Computed values

Formula & Symmetry & System & Theory & Remark & Surface energy per unit area [J m⁻²] \\
\hline
SbSeS5 & P1 & (110) surface & r2SCAN+rVV10 & perhaps lowered by a distortion & 0.17 \\
α-O₆P₂Zn(110) surface & - & - & DFT-r2SCAN & - & 0.55 \\
Y3Se2S & Immm & (103) surface & r2SCAN+rVV10 & - & 0.71 \\
Cd₃MgS₄(100) surface & P4̄3m, no. 215 & - & DFT-r2SCAN & - & 0.66 \\